Calculated properties

Crystal & Space group & Method & Net magnetic moment [μB per atom] \\
\hline
Cd$_2$Si$_2$SbP$_3$ & C2 & r2SCAN+rVV10 & 0.00 \\
In$_4$Zr$_8$CN$_3$ & P$\bar{3}$m1 & r²SCAN & 0.00 \\